## Pb2TeS (P4/mmm)
DFT (PBEsol) results
energy of mixing from PbTe and PbS in the Fm-3m structure: 86.47 meV/atom